Computed values

Within rev-vdW-DF2, the band of the bend of CH bonded to two C and Hf (mixed with the C-C stretch of CH bonded to two C and Hf; the 2nd highest in wavenumber of 5 such; 4 modes per cell) at the reacting site after the step O-H* + Hf(MeCp)2Me(OMe) → O-Hf(MeCp)2(OMe)* + CH4 on α-cristobalite SiO2(101) with 4.9 single silanols per nm² (1.6 nm² cell) (remark: such values missed their lab check in r2SCAN+rVV10; the product may have lower forms) is found to have an intensity-weighted average harmonic wavenumber of 1036 cm⁻¹.